Q: What does PET-OMat-S (machine-learned potential) give for Sc5NiAg4 (P4/mmm)?
A: The average volume per atom is 19.4 Å³ per atom.